First-principles data

## galena (lead sulfide), Sn_S
r2SCAN+rVV10 results
nearest-neighbor Sn-S distance (charge state +4): 2.56 angstrom
Sn off-site displacement, q = +4: 2.11 angstrom
nearest-neighbor Sn-Pb distance (charge state -1): 2.97 angstrom
Sn off-site displacement, q = -1: 0.00 angstrom
nearest-neighbor Sn-Pb distance (charge state -2): 2.96 angstrom
Sn off-site displacement, q = -2: 0.01 angstrom